DFT results

- Sc₂SbTe [R3m]: r2SCAN+rVV10 hyperbolic bandwidth 0.23 eV, avg. Im ε_inter for λ from 800 to 2500 nm 11
- Sr6Au5P [Immm]: r2SCAN meta-GGA hyperbolic bandwidth 0.00 eV, avg. Im ε_inter for λ from 800 to 2500 nm 21
- La₃Ge₄Si₂ [C2/m]: r2SCAN meta-GGA hyperbolic bandwidth 0.00 eV, avg. Im ε_inter for λ from 800 to 2500 nm 36
- YNi₄Sn₂ [I4/mcm]: r2SCAN meta-GGA hyperbolic bandwidth 0.00 eV, avg. Im ε_inter for λ from 800 to 2500 nm 28